HSE gives the neutral H interstitial (H_i) in SrBPO5 in P3121 (simulation box of 24 atoms) a maximum host-atom displacement of 0.421 Å. r²SCAN predicts that HfZr19Ga12O4 in Amm2 has an a-axis length of 11.41 Å, a lattice parameter b of 13.92 Å and a cell length c of 8.036 Å. GGA-PBEsol predicts that Sr2IrGa2 in C2/m has an a-axis length of 11.52 Å, a lattice parameter b of 4.344 Å, a cell length c of 11.13 Å, a volumetric mass density of 6.781 g/cc, an average distance from each atom to its closest neighbor of 2.788 Å and a β angle of the conventional unit cell of 116.9 degrees. rVV10 predicts that Ta4WTe10 in Cm has an electronic DOS in a window of about ±0.4 eV centered on the Fermi energy of 0.632 states/eV per atom. GGA-PBEsol predicts that a (0001) surface slab of Mg3La (ca. 8 Å thick, outermost lanthanum exchanged for cadmium) (remark: doubtful) has an electronic DOS in a window of about ±0.2 eV centered on the Fermi energy of 0.638 states/eV per atom. DD-RSH-CAM predicts that CaAg2GeF8 in Cmmm has a calculated maximum bandgap in the neighbourhood of the Fermi energy of 7.524 eV and a calculated energy gap between occupied and unoccupied states of 7.524 eV. r2SCAN+rVV10 predicts that a neutral Sb-on-Mg antisite (site 2 of 2) in Mg2ScSbO6 in R3 (40-atom cell, from the pure elements) has an E_form of 7.82 eV. PET-MAD-S 1.6 (machine-learned potential) predicts that Ga3Al2N3P2 in R3m has a bulk modulus of 126 GPa. PET-OMat-S (machine-learned potential) gives a neutral Si vacancy in BaSi2 in P4332 (24-atom cell, Si-rich) an E_form of 0.40 eV. HSE gives the (010) surface plane of La3Ga3Ge in Imm2 (film thickness 8.8 Å) (remark: doubtful: it includes the strain energy of another functional's geometry) an E_surf of 1.22 J m-2. HSE gives the (100) surface of CsO2Cl in Cmcm (16.2 Å film) a calculated lowest direct bandgap of 4.197 eV. HISS predicts that a free-standing 2D crystal of SnZnSSe in P3m1 (N = 3 layers) has a calculated bandgap of 1.37 eV. rVV10 gives a neutral I-on-Ca antisite in CaCdI4 in C2/m (36-atom cell) a net magnetic moment of the simulation cell (spin only) of 3 Bohr magnetons and a maximum site-projected spin moment of 1.063 Bohr magnetons. r2SCAN+D3(BJ) gives Ge substituting for In (site 5 of 5) in In5SnSb3Te in P1 (1 in 15) a ΔE_sub of 1.43 eV. HSE gives BaRh2GeP in I4mm an electronic DOS in a window of about ±0.2 eV centered on the Fermi energy of 0.311 states/eV per atom. LDA predicts that Pb substituting for Ti (11-fold site) in Ti2Sn in P63/mmc (1 in 24) (remark: doubtful: it includes the strain energy of another functional's geometry) has a ΔE_sub of 2.66 eV. GGA-PBEsol predicts that HfZn3AlGa2 in C2/m has a bulk modulus of 89 GPa. GGA-PBEsol gives an Ag substitutional on Pt (Ag_Pt) (site 1 of 4) in Sc2Pt9Ni in P4/mmm (1-in-18 replacement) an a-axis length of 3.923 Å, a cell length c of 11.72 Å, an avg. dopant–NN distance (12 neighbors) of 2.748 Å and a relative change in mean atomic volume of 0.459 %. HISS predicts that MnCoPdAu6 in Cm has an electronic DOS in a window of about ±0.4 eV centered on the Fermi energy of 0.229 states/eV per atom, a DOS spin polarization near EF of -3.76 %, a maximum site-projected spin moment of 4.630 Bohr magnetons and a ΔE_mix vs. C2/m Mn2PdAu6 and C2/m Co2PdAu6 of 3.271 meV/atom. HSEsol gives the (110) surface plane of IrPtNi3Al5 in P4mm (film thickness 8.2 Å) (remark: doubtful: it includes the strain energy of another functional's geometry) an E_surf of 1.88 J m-2. HSE predicts that the (100) surface plane of CsK2AsO4 in I-42m (film thickness 15.9 Å) has a conduction band minimum below the vacuum level of 1.66 eV. LDA gives CsF2 in I4/mmm an electronic DOS in a window of about ±0.2 eV centered on the Fermi energy of 0.584 states/eV per atom and a mean Fermi velocity ⟨vF⟩ of 3.998 10⁵ m/s. r²SCAN predicts that a Ta substitutional on Ga (Ta_Ga) in zinc-blende GaAs in F-43m (1-in-16 replacement) has a net magnetic moment of the simulation cell (spin only) of 2 Bohr magnetons and a maximum site-projected spin moment of 0.908 Bohr magnetons. PET-OMAD-S+D3(BJ) (machine-learned potential) gives HfPt2S6 in R-3 (remark: doubtful: it relaxed to a cell whose proportions differ from the given one's by over 8%) a bulk modulus of 52 GPa. HSEsol gives V2CGe in P63/mmc a calculated bandgap of 0.00 eV. As measured, V2CGe (P63/mmc) has a band gap of 0 eV (MAX phase, a metal, no gap). r2SCAN+SOC predicts that a Se substitutional on P (Se_P) in La4GePTe2 in P2/m (1-in-4 replacement) has an electronic DOS in a window of about ±0.4 eV centered on the Fermi energy of 0.354 states/eV per atom. HSE06+D3 gives a sheet of CuC4N2H4Cl2 in C2/m (2 layers) a magnetic moment per atom of 0.08 μB/atom. HSE gives the (100) surface plane of KBa2BiO5 in Immm (film thickness 8.6 Å) an average distance from each atom to its closest neighbor of 2.271 Å, a slab thickness between the outermost nuclei of 6.869 Å and a minimum interatomic distance of 2.070 Å. HSE predicts that a neutral Ti vacancy (site 2 of 2) in Ba3Ti4O9 in R-3m (32-atom cell) has a net magnetic moment of the simulation cell (spin only) of 4 Bohr magnetons and a maximum site-projected spin moment of 0.847 Bohr magnetons. HSEsol predicts that the (100) surface plane of Ba2HgSb2 in Cmc21 (film thickness 4.9 Å) has a calculated lowest direct bandgap of 1.600 eV. BLYP predicts that the (100) surface plane of Mg4ZnSe5 in I-4m2 (film thickness 6.2 Å) has an ionisation energy of 5.42 eV. WC gives a neutral Ir vacancy in Ir2RhGa6 in P-3m1 (36-atom cell) an electronic DOS in a window of about ±0.4 eV centered on the Fermi energy of 0.430 states/eV per atom.